| compound | system | functional | remark | average I nearest-neighbor distance [Å] | deviation of the iodine position from the ideal site [Å] | average distance from the original host atom to its nearest neighbors before substitution [Å] | direction-averaged linear strain of the lattice at zero stress [%] | strain along the c axis if the cell were allowed to relax [%] | relative linear expansion perpendicular to c expected on cell optimization [%] |
|---|---|---|---|---|---|---|---|---|---|
| hexagonal MoTe$_2$ (2H, P63/mmc) with 6.25% I occupancy of the Te site (1.6×10²¹ I atoms/cm³) | bulk layered crystal, periodic array of neutral dopants, at the undoped r2SCAN+rVV10 lattice, site symmetry 3m | r2SCAN+rVV10 | not checked against measurements; another form is close in energy, and other methods may prefer it | 2.744 | 0.21 | 2.722 | 0.090 | 0.436 | -0.083 |